DFT results

| Compound | Symmetry | System | Functional | Result |
|---|---|---|---|---|
| CaThSc2Si2 | P4/nmm | - | r²SCAN | ΔH_f -0.61 eV per atom |
| cadmium tellurate (CdTeO4) | P21/c | (10-1) face | r2SCAN+rVV10 | γ_surf 1.33 J/m² |
| CsCl-type LaIn | - | - | r²SCAN | V/N 31.0 Å3/atom |
| Sc3Si2 | P4/mbm | - | r²SCAN | calculated electronic band gap 0.00 eV |